DFT results

With HSE06 on r2SCAN geometries, we obtain for an O atom (bonded to 4 Zn; 2.94 Å from the defect) at an O vacancy (charge +2; the missing O was bonded to 1 In, 1 Ga and 1 Zn; nearest metals Zn at 2.0 Å, In at 2.3 Å, Ga at 2.9 Å, Zn at 3.2 Å and Ga at 3.3 Å) in low-density amorphous InGaZnO4 (4.75 g/cm³) (remark: such values missed their lab check; a learned potential made the glass) a ¹⁷O quadrupole coupling constant (C_Q) of 2.73 MHz.